First-principles data

[MACE-MPA-0 (machine-learned potential)] palladium silicide (Pd2Si) [#225]: compression modulus = 137 GPa